We ran r2SCAN shifted to the HSE06 gap on Fe3Se4S2 (Pm) and found that its theoretical E_onset − E_g is 0.30 eV, its photon energy at which the direct absorption coefficient reaches 10 μm⁻¹ is 2.01 eV, its optical absorption coefficient for vertical transitions at a wavelength of 589 nm is 14 per μm and its η_max of an ideal 0.5 μm thick solar cell (direct transitions only) is 21.3 %. We ran r2SCAN+rVV10 shifted to the HSE06 gap on Ba2SrBi2 (P-3m1) and found that its theoretical E_onset − E_g is 0.51 eV, its photon energy at which the direct absorption coefficient reaches 10 μm⁻¹ is 1.42 eV, its optical absorption coefficient for vertical transitions at a wavelength of 589 nm is 21 per μm and its η_max of an ideal 0.5 μm thick solar cell (direct transitions only) is 13.2 %. When Cu3TiO4 (P2/m) is calculated with r2SCAN+U shifted to the HSE06 gap, the theoretical E_onset − E_g is 0.05 eV, the photon energy at which the direct absorption coefficient reaches 10 μm⁻¹ is 2.36 eV, the optical absorption coefficient for vertical transitions at a wavelength of 589 nm is 0.00 per μm and the η_max of an ideal 0.5 μm thick solar cell (direct transitions only) is 18.9 %. When C20H20Br4O8 (P-1) is calculated with r2SCAN+rVV10 shifted to the HSE06 gap, the theoretical E_onset − E_g is 0.00 eV, the photon energy at which the direct absorption coefficient reaches 10 μm⁻¹ is 2.25 eV, the optical absorption coefficient for vertical transitions at a wavelength of 589 nm is 0.00 per μm and the η_max of an ideal 0.5 μm thick solar cell (direct transitions only) is 13.5 %. We ran r2SCAN shifted to the HSE06 gap on RbHfTiN3 (Cmcm) and found that its theoretical E_onset − E_g is 0.03 eV, its photon energy at which the direct absorption coefficient reaches 10 μm⁻¹ is 3.07 eV, its optical absorption coefficient for vertical transitions at a wavelength of 589 nm is 3.0 per μm and its η_max of an ideal 0.5 μm thick solar cell (direct transitions only) is 21.6 %. When MnCr2GeS6 (R3) is calculated with r2SCAN shifted to the HSE06 gap, the theoretical E_onset − E_g is 0.35 eV, the photon energy at which the direct absorption coefficient reaches 10 μm⁻¹ is 1.80 eV, the optical absorption coefficient for vertical transitions at a wavelength of 589 nm is 19 per μm and the η_max of an ideal 0.5 μm thick solar cell (direct transitions only) is 21.9 %. When Nb2FeRuSb2 (Pm) is calculated with r2SCAN shifted to the HSE06 gap, the theoretical E_onset − E_g is 0.90 eV, the photon energy at which the direct absorption coefficient reaches 10 μm⁻¹ is 2.18 eV, the optical absorption coefficient for vertical transitions at a wavelength of 589 nm is 3.7 per μm and the η_max of an ideal 0.5 μm thick solar cell (direct transitions only) is 13.8 %. We ran r2SCAN shifted to the HSE06 gap on Na2UTiN4 (P2/m) and found that its theoretical E_onset − E_g is 0.38 eV, its photon energy at which the direct absorption coefficient reaches 10 μm⁻¹ is 2.77 eV, its optical absorption coefficient for vertical transitions at a wavelength of 589 nm is 1.1 per μm and its η_max of an ideal 0.5 μm thick solar cell (direct transitions only) is 15.0 %. We ran r2SCAN+rVV10 shifted to the HSE06 gap on BaFe2Se3 (Pmc2_1) and found that its theoretical E_onset − E_g is 0.01 eV, its photon energy at which the direct absorption coefficient reaches 10 μm⁻¹ is 2.09 eV, its optical absorption coefficient for vertical transitions at a wavelength of 589 nm is 13 per μm and its η_max of an ideal 0.5 μm thick solar cell (direct transitions only) is 22.1 %. We ran r2SCAN shifted to the HSE06 gap on Sr2CeN2Cl2 (I4/mmm) and found that its theoretical E_onset − E_g is 0.38 eV, its photon energy at which the direct absorption coefficient reaches 10 μm⁻¹ is 3.44 eV, its optical absorption coefficient for vertical transitions at a wavelength of 589 nm is 0.00 per μm and its η_max of an ideal 0.5 μm thick solar cell (direct transitions only) is 4.3 %. When Sr3Cr2O8 (P1) is calculated with r2SCAN+U shifted to the HSE06 gap, the theoretical E_onset − E_g is 0.07 eV, the photon energy at which the direct absorption coefficient reaches 10 μm⁻¹ is 2.50 eV, the optical absorption coefficient for vertical transitions at a wavelength of 589 nm is 0.00 per μm and the η_max of an ideal 0.5 μm thick solar cell (direct transitions only) is 10.6 %. When KFeTiS3 (Cmcm) is calculated with r2SCAN shifted to the HSE06 gap, the theoretical E_onset − E_g is 0.22 eV, the photon energy at which the direct absorption coefficient reaches 10 μm⁻¹ is 1.30 eV, the optical absorption coefficient for vertical transitions at a wavelength of 589 nm is 45 per μm and the η_max of an ideal 0.5 μm thick solar cell (direct transitions only) is 26.1 %. When AcGaRuO6 (P-31c) is calculated with r2SCAN shifted to the HSE06 gap, the theoretical E_onset − E_g is 0.07 eV, the photon energy at which the direct absorption coefficient reaches 10 μm⁻¹ is 1.73 eV, the optical absorption coefficient for vertical transitions at a wavelength of 589 nm is 2.8 per μm and the η_max of an ideal 0.5 μm thick solar cell (direct transitions only) is 27.7 %. We ran r2SCAN+rVV10 shifted to the HSE06 gap on CH3NH3SnI3 (Pm) and found that its theoretical E_onset − E_g is 0.07 eV, its photon energy at which the direct absorption coefficient reaches 10 μm⁻¹ is 1.73 eV, its optical absorption coefficient for vertical transitions at a wavelength of 589 nm is 23 per μm and its η_max of an ideal 0.5 μm thick solar cell (direct transitions only) is 24.2 %. When RhAt3 (C2/m) is calculated with r2SCAN+rVV10 shifted to the HSE06 gap, the theoretical E_onset − E_g is 0.24 eV, the photon energy at which the direct absorption coefficient reaches 10 μm⁻¹ is 1.65 eV, the optical absorption coefficient for vertical transitions at a wavelength of 589 nm is 34 per μm and the η_max of an ideal 0.5 μm thick solar cell (direct transitions only) is 25.3 %. When Sr5Bi3N (I4/mcm) is calculated with r2SCAN+rVV10 shifted to the HSE06 gap, the theoretical E_onset − E_g is 0.01 eV, the photon energy at which the direct absorption coefficient reaches 10 μm⁻¹ is 1.53 eV, the optical absorption coefficient for vertical transitions at a wavelength of 589 nm is 7.5 per μm and the η_max of an ideal 0.5 μm thick solar cell (direct transitions only) is 32.1 %.